[PBE0] Ruddlesden-Popper Ba4Zr3S10 in I4/mmm, No. 139, -1.5% uniaxial deformation along [110]: theoretical Eg = 1.85 eV
[PBEsol] MgVF5 in C2/c, No. 15, in the unit cell of MgInF5: theoretical Eg = 0.00 eV